DFT results

ordered Al1.5Ga0.5PBr, free-standing 2D crystal; rev-vdW-DF2 (remark: doubtful: it includes the strain energy of another functional's geometry); energy of mixing from Al2PBr and Ga2PBr as such sheets -17.21 meV/atom
AlGaPBr, sheet; GGA-PBEsol (remark: doubtful: the cell and its end members may not have kept one structure); energy of mixing from Al2PBr and Ga2PBr as such sheets 16.55 meV/atom